When Ti<sub>3</sub>Cu (#223) (at the lattice parameters of Ti<sub>3</sub>Pd) is calculated with DFT-PBEsol, the mean density of states in a window of roughly ±0.2 eV centred on E<sub>F</sub> is 1.295 states/eV per atom.
We ran DFT-HSE06 on W<sub>2</sub>Nb<sub>2</sub>CN<sub>3</sub> (#38) and found that its mean density of states in a window of roughly ±0.2 eV centred on E<sub>F</sub> is 0.211 states/eV per atom.